Computed values

crystal	space group	functional	spin polarisation of the current, negative for the minority spin [%]	lowest plasma frequency of any direction [eV]	highest plasma frequency of any direction [eV]	resistivity times mean free path [10⁻¹⁶ Ω m²]	resistivity times mean free path, along the best axis [10⁻¹⁶ Ω m²]	resistivity times mean free path, along the worst axis [10⁻¹⁶ Ω m²]
Fe3Ni8	C2/m, #12	r²SCAN	82	5.68	5.86	10.0	9.4	10.7